Computed values

According to OFR2, CuRu4 (C2/m) (remark: doubtful: it includes the strain energy of another functional's geometry) has an E_f of 0.20 eV/atom.
According to MACE-MPA-0+D3(BJ) (machine-learned potential), SrCaO2 (R-3m) (2 + 2 superlattice) has an E_f of -3.09 eV/atom.
According to PET-OMat-S (machine-learned potential), TiTaV2Ge2 (P4mm) has an E_f of -0.49 eV/atom.
According to SCAN+rVV10, Cu3In (P63/mmc) (remark: doubtful: it includes the strain energy of another functional's geometry) has an E_f of -0.01 eV/atom.
At the DFT (PBEsol) level, ScIr2Ge (I4/mmm) shows an E_f of -0.68 eV/atom.
According to r2SCAN meta-GGA, K2CAs2 (C2/m) has an E_f of -0.13 eV/atom.
At the PET-OMat-S (machine-learned potential) level, Ta2AsP (Imm2) (3 + 3 superlattice) shows an E_f of -0.71 eV/atom.
At the r2SCAN meta-GGA level, CuPtCo2O4 (P2/c) (2:2 superlattice) shows an E_f of -1.08 eV/atom.